According to rev-vdW-DF2, the decomposition of surface-bound N₂H₄ to 2 surface-bound NH₂ fragments on the Ru(101̄1) facet (remark: this method missed its lab check) has an activation barrier from the adsorbed reactant of 0.37 eV and an energy of the transition state relative to the gas-phase reactant of -1.47 eV.

According to r2SCAN+rVV10//rev-vdW-DF2, the reaction Rh(acac)(cod)* → Rh(CH3C(O)CHC(CH2)O)(cod)* + H* on Rh(111) (acac: acetylacetonate, cod: 1,5-cyclooctadiene) (remark: the same calculation in rev-vdW-DF2 missed its lab check; the slab's lower magnetic state isn't used) has an activation barrier from the adsorbed reactant of 0.38 eV and an energy of the transition state relative to the gas-phase reactant of -2.99 eV.

According to optB88-vdW//rev-vdW-DF2, CH₃CH₂O(a) → CH₃CHO(a) + H(a) on the Mo(110) facet (remark: the same calculation in rev-vdW-DF2 missed its lab check) has an activation barrier from the adsorbed reactant of 0.89 eV.

At the r2SCAN+rVV10//rev-vdW-DF2 level, SiH₂OC(CF₃)(CHC(CF₃)(O))* → hfac* + SiH₂* on Ir(111) (hfac: hexafluoroacetylacetonate) (remark: the same calculation in rev-vdW-DF2 missed its lab check; a pose with a barely broken bond is lower; further bonds break past the saddle) shows an activation barrier from the adsorbed reactant of 0.74 eV.

At the RPBE//rev-vdW-DF2 level, the reaction Ti(CH3NCH2)(N(CH3)2)* → Ti(N(CH3)2)* + CH3NCH2* on Si-terminated C54-TiSi2(111) shows an activation barrier from the adsorbed reactant of 0.62 eV.

At the optB88-vdW//rev-vdW-DF2 level, the reaction SiH3Cl* → SiH2Cl* + H* on Si-terminated tetragonal MoSi2(112) precovered with 16.9 Si per nm² (1.24 nm² cell) (remark: the same calculation in rev-vdW-DF2 missed its lab check on clean surfaces' barriers; the surface itself rearranges; the layer rearranges into a lower form than its reference; the layer has a lower arrangement that the search missed; counts from the reactant's rearranged layer) shows an activation barrier from the adsorbed reactant of 0.35 eV and a reverse activation barrier from the separately adsorbed products of 1.66 eV.

At the optB88-vdW//rev-vdW-DF2 level, CH₃NCCH₂* → CH₂CNCH₂* + H* on the Al-terminated RuAl(100) surface (remark: the same calculation in rev-vdW-DF2 missed its lab check; the barrier may be too low, as DFT didn't follow the whole path) shows an activation barrier from the adsorbed reactant of 1.01 eV and an energy of the transition state relative to the gas-phase reactant of -1.57 eV.